Calculated properties

According to HSE06 hybrid DFT, ZnMnAl4Se8 in #5 has an ε∞ of 5.42, a refractive index (RI) of 2.33, an optical birefringence of 0.007, an electronic zero-frequency reflectivity R(0) of 0.159 and an electronic polarizability of 49.1 Å³ per formula unit.
According to r2SCAN meta-GGA, Nb3Au2 in #139 (at 300 K) (remark: metallic, and in good metals electrons carry most of the heat; the lattice part leaves out scattering by electrons, so may be too high) has a Wiedemann–Franz estimate of κe at T = 300 K of 26 W/(m·K), a κ_lat of 6.1 W/(m·K), a lattice thermal conductivity κl in the absence of isotopic disorder of 6.1 W/(m·K), a lattice contribution to the thermal conductivity with 100 nm grains of 3.9 W/(m·K), a phonon thermal diffusivity of 2.7 mm²/s, a heat capacity at constant volume (Cv) of 2.24 MJ/(m³ K) and a heat-capacity-weighted mean anharmonic linewidth relative to frequency (%) of 0.91.
According to r²SCAN with spin–orbit coupling, electrons in ZnSc2S4 in Fd-3m (remark: The undoped crystal's own electrons and holes change the coefficient by 10 μV/K or more up to 10¹⁸ per cm³ at 900 K, and the second set's often at heavier doping and lower temperature too. Those values hang on the gap, and on giving electrons and holes the same relaxation time. r2SCAN usually makes a gap too narrow. HSE06 gives these bands a gap of 1.53 eV) has a S at carrier concentration 1e+18 cm⁻³ and T = 300 K of -344 uV/K, a S at carrier concentration 1e+19 cm⁻³ and T = 300 K of -162 uV/K and a S at carrier concentration 1e+20 cm⁻³ and T = 300 K of -48 uV/K.
At the r²SCAN+U and HSE06 level, YIG (Y3Fe5O12) shows a frequency of the highest polar LO mode of 715 cm^-1.
At the r²SCAN+U level, CoGaAlO4 in #76 (at 300 K) shows a phononic part of the thermal conductivity for heat flow along the crystallographic a axis of 27 W/(m·K), a lattice thermal conductivity along [010] of 27 W/(m·K) and a c-axis phonon thermal conductivity kph of 29 W/(m·K).
At the r²SCAN with spin–orbit coupling level, holes in K2TiHF7 in #11 (remark: The holes are so heavy that they may hop rather than move in bands, which the calculation assumes) shows a S at carrier concentration 1e+18 cm⁻³ and T = 600 K of 881 uV/K, a S at carrier concentration 1e+19 cm⁻³ and T = 600 K of 683 uV/K, a S at carrier concentration 1e+20 cm⁻³ and T = 600 K of 484 uV/K and a S at carrier concentration 1e+21 cm⁻³ and T = 600 K of 284 uV/K.
At the r2SCAN meta-GGA level, MgIn2Te4 in I-4 shows an ordinary refractive index of 2.734 and a refractive index nc (E ∥ c) of 2.765.
According to r²SCAN+U and HSE06, fresnoite-type Ba2VSi2O8 has a wavenumber ν̃ of the most intense IR line of 908 cm^-1, a highest infrared intensity among the vibrational modes of 2458 km/mol, an infrared intensity sum of 9228 km/mol and a frequency of the highest polar LO mode of 1095 cm^-1.